We ran HSE06 on a neutral Se-on-Te antisite in In5Te2SeS2 in C2/m (30-atom cell, from the pure elements) (remark: doubtful: it includes the strain energy of another functional's geometry) and found that its ΔE_f is -0.42 eV. We ran LDA on a neutral P-on-N antisite in Ga2AlN2P in Imm2 (30-atom cell, from the pure elements) (remark: doubtful: it includes the strain energy of another functional's geometry) and found that its ΔE_f is 1.42 eV. We ran r²SCAN+D3(BJ)-ATM on a neutral P vacancy (site 1 of 3) in Ga4Al2P3Sb3 in Pm (24-atom cell, from the pure elements) and found that its ΔE_f is 3.42 eV. When a neutral missing Cl atom (v_Cl) (6-fold site) in Cs₃CdCl₅ in I4/mcm (relative to the pure elements, supercell of 36 atoms) is calculated with PET-OMat-S (machine-learned potential), the ΔE_f is 3.29 eV.